First-principles data

- amorphous InGaZnO4 of low density (5.53 g/cm³), O atom (bonded to 1 In, 1 Ga and 1 Zn; 2.65 Å from the defect) at interstitial H (charge -1; as a hydroxyl; nearest metals Zn at 2.4 Å, In at 2.5 Å, In at 2.5 Å, In at 2.6 Å and Ga at 2.9 Å): r2SCAN (remark: such values missed their lab check; a learned potential made the glass; it may ionize in a larger cell; metals trap two of the electrons, and in HSE06 such forms are almost never as stable as charge +1) quadrupole coupling C_Q of ¹⁷O 4.18 MHz, field-gradient asymmetry η 0.29